First-principles data

crystal & system & theory & remark & result \\
\hline
indium gallium oxide (amorphous, 1 In per 5 Ga) & Ga atom (bonded to 4 O at 1.82 to 1.89 Å) (the 4th highest in coupling of 5 such), defect-free, quenched sample 6 & r2SCAN & such values missed their lab check; a learned potential made the glass & quadrupole coupling C_Q of ⁷¹Ga -15.3 MHz; field-gradient asymmetry η 0.19 \\
indium gallium oxide (amorphous, 1 In per 2 Ga) & Ga atom (bonded to 5 O at 1.82 to 2.29 Å), defect-free, quenched sample 3 & r2SCAN & such values missed their lab check; a learned potential made the glass; the sign means little, as η is near 1 & quadrupole coupling C_Q of ⁷¹Ga -23.4 MHz; field-gradient asymmetry η 0.94 \\
gallium zinc oxide (amorphous, 1 Ga per 1 Zn) & Ga atom (bonded to 4 O; 3.84 Å from the defect) at an O vacancy holding one H (charge -1; as H on metal; the missing O was bonded to 1 Ga and 2 Zn; nearest metals Zn at 1.5 Å, Zn at 2.1 Å, Ga at 2.7 Å, Ga at 2.9 Å and Ga at 3.4 Å) & HSE06 on r²SCAN geometries & such values missed their lab check; a learned potential made the glass; metals trap two of the electrons & quadrupole coupling C_Q of ⁷¹Ga -18.4 MHz \\
amorphous form of Ga$_{2}$O$_{3}$ & Ga atom (bonded to 5 O; 3.72 Å from the defect) at an O vacancy (charge +2; the missing O was bonded to 2 Ga; nearest metals Ga at 2.5 Å, Ga at 2.9 Å, Ga at 3.2 Å, Ga at 3.4 Å and Ga at 3.6 Å) & HSE06 on r²SCAN geometries & such values missed their lab check; a learned potential made the glass; includes a lasting rearrangement of the glass; the sign means little, as η is near 1 & quadrupole coupling C_Q of ⁷¹Ga -19.6 MHz \\
amorphous oxide with a metal composition of In:Ga:Zn = 1:4:1 & Ga atom (bonded to 5 O; 2.80 Å from the defect) at interstitial H (charge +1; as a hydroxyl; nearest metals Ga at 2.5 Å, Ga at 2.5 Å, Ga at 2.8 Å, Ga at 2.8 Å and In at 3.0 Å) & HSE06 on r²SCAN geometries & such values missed their lab check; a learned potential made the glass & quadrupole coupling C_Q of ⁷¹Ga -9.8 MHz \\
gallium zinc oxide (amorphous, 2 Ga per 1 Zn) & Ga atom (bonded to 5 O; to 4 O without the defect; 2.50 Å from the defect) at interstitial H (charge +1; as a hydroxyl; nearest metals Ga at 2.3 Å, Zn at 2.4 Å, Ga at 2.5 Å, Ga at 2.5 Å and Zn at 2.6 Å) & r2SCAN & such values missed their lab check; a learned potential made the glass & quadrupole coupling C_Q of ⁷¹Ga -15.4 MHz; field-gradient asymmetry η 0.60 \\
gallium zinc oxide (amorphous, 1 Ga per 2 Zn) & Ga atom (bonded to 5 O; to 4 O without the defect; 3.58 Å from the defect) at an O vacancy (charge +2; the missing O was bonded to 1 Ga and 2 Zn; nearest metals Zn at 1.7 Å, Ga at 2.6 Å, Zn at 3.1 Å, Zn at 3.2 Å and Ga at 3.3 Å) & r2SCAN & such values missed their lab check; a learned potential made the glass; the sign means little, as η is near 1 & quadrupole coupling C_Q of ⁷¹Ga 23.0 MHz; field-gradient asymmetry η 0.96 \\
amorphous In-Ga-Zn oxide (In:Ga:Zn = 2:3:1) & Ga atom (bonded to 4 O; 2.57 Å from the defect) at an O vacancy (charge +2; the missing O was bonded to 3 In and 1 Ga; nearest metals In at 2.4 Å, In at 2.4 Å, In at 2.5 Å, Ga at 2.6 Å and Ga at 2.6 Å) & HSE06 on r²SCAN geometries & such values missed their lab check; a learned potential made the glass; includes a lasting rearrangement of the glass & quadrupole coupling C_Q of ⁷¹Ga -19.1 MHz \\
low-density a-InGaZnO$_{4}$ model with ρ = 5.24 g·cm⁻³ & Ga atom (bonded to 5 O; 3.87 Å from the defect) at an O vacancy with one H 2.5 Å away (charge -1; as H on metal; the missing O was bonded to 2 In and 2 Zn; the metals nearest to the vacant site are In at 1.7 Å, Zn at 1.8 Å, In at 2.1 Å, Zn at 2.3 Å and Ga at 3.4 Å) & HSE06 on r²SCAN geometries & such values missed their lab check; a learned potential made the glass; it may ionize in a larger cell; metals trap two of the electrons, and in HSE06 such forms are almost never as stable as charge +1 & quadrupole coupling C_Q of ⁷¹Ga -18.6 MHz \\
amorphous oxide with a metal composition of In:Ga:Zn = 1:3:2 & Ga atom (bonded to 4 O; 3.44 Å from the defect) at interstitial H (charge +1; as a hydroxyl; nearest metals Ga at 2.4 Å, In at 2.5 Å, In at 2.5 Å, Zn at 2.7 Å and Ga at 2.9 Å) & LAK on r²SCAN geometries & such values missed their lab check; a learned potential made the glass & quadrupole coupling C_Q of ⁷¹Ga -11.9 MHz \\
indium gallium oxide (amorphous, 2 In per 1 Ga) & Ga atom (bonded to 4 O; to 5 O without the defect; 2.81 Å from the defect) at an O vacancy (charge +2; the missing O was bonded to 3 Ga; nearest metals Ga at 2.2 Å, Ga at 2.5 Å, Ga at 2.6 Å, Ga at 2.8 Å and Ga at 3.1 Å) & LAK on r²SCAN geometries & such values missed their lab check; a learned potential made the glass; the structure isn't a minimum in HSE06 & quadrupole coupling C_Q of ⁷¹Ga 33.6 MHz \\
amorphous oxide with a metal composition of In:Ga:Zn = 3:2:1 & Ga atom (bonded to 4 O; 3.90 Å from the defect) at interstitial H (charge -1; as a hydroxyl; nearest metals Ga at 2.6 Å, Ga at 2.6 Å, In at 2.6 Å, Ga at 2.6 Å and In at 2.7 Å) & LAK on r²SCAN geometries & such values missed their lab check; a learned potential made the glass; it may ionize in a larger cell; metals trap two of the electrons, and in HSE06 such forms are almost never as stable as charge +1 & quadrupole coupling C_Q of ⁷¹Ga -17.5 MHz \\
amorphous oxide with a metal composition of In:Ga:Zn = 1:1:4 & Ga atom (bonded to 4 O; 3.32 Å from the defect) at an O vacancy with one H 2.1 Å away (charge -1; as H on metal; the missing O was bonded to 1 Ga and 2 Zn; the metals nearest to the vacant site are Ga at 1.5 Å, Zn at 1.6 Å, Zn at 1.9 Å, Ga at 3.3 Å and Zn at 3.4 Å) & HSE06 on r²SCAN geometries & such values missed their lab check; a learned potential made the glass; it may ionize in a larger cell; metals trap two of the electrons, and in HSE06 such forms are almost never as stable as charge +1 & quadrupole coupling C_Q of ⁷¹Ga -9.8 MHz \\
amorphous Ga-Zn oxide (Ga:Zn = 5:1) & Ga atom (bonded to 4 O; 2.74 Å from the defect) at interstitial H (charge -1; as H on metal; nearest metals Ga at 1.5 Å, Zn at 2.2 Å, Ga at 2.7 Å, Ga at 3.0 Å and Ga at 3.3 Å) & LAK on r²SCAN geometries & such values missed their lab check; a learned potential made the glass; usually not the lowest form at this charge; includes a lasting rearrangement of the glass & quadrupole coupling C_Q of ⁷¹Ga 6.1 MHz \\
amorphous oxide with a metal composition of In:Ga:Zn = 1:2:1 & Ga atom (bonded to 5 O; 3.50 Å from the defect) at interstitial H (charge -1; as a hydroxyl; nearest metals Zn at 2.3 Å, Zn at 2.4 Å, Zn at 2.6 Å, Ga at 2.8 Å and Ga at 3.5 Å) & HSE06 on r²SCAN geometries & such values missed their lab check; a learned potential made the glass; metals trap two of the electrons, and in HSE06 such forms are almost never as stable as charge +1; includes a lasting rearrangement of the glass & quadrupole coupling C_Q of ⁷¹Ga -19.3 MHz \\
gallium zinc oxide (amorphous, 1 Ga per 5 Zn) & Ga atom (bonded to 4 O; 3.90 Å from the defect) at interstitial H (charge -1; as a hydroxyl; nearest metals Zn at 2.4 Å, Zn at 2.6 Å, Zn at 2.7 Å, Zn at 2.7 Å and Zn at 2.7 Å) & r2SCAN & such values missed their lab check; a learned potential made the glass; metals trap two of the electrons, and in HSE06 such forms are almost never as stable as charge +1; includes a lasting rearrangement of the glass & quadrupole coupling C_Q of ⁷¹Ga -11.4 MHz; field-gradient asymmetry η 0.52 \\
amorphous oxide with a metal composition of In:Ga:Zn = 5:1:3 & Ga atom (bonded to 4 O at 1.81 to 1.89 Å) (the higher in coupling of 2 such), defect-free, quenched sample 5 & r2SCAN & such values missed their lab check; a learned potential made the glass & quadrupole coupling C_Q of ⁷¹Ga -9.8 MHz; field-gradient asymmetry η 0.26 \\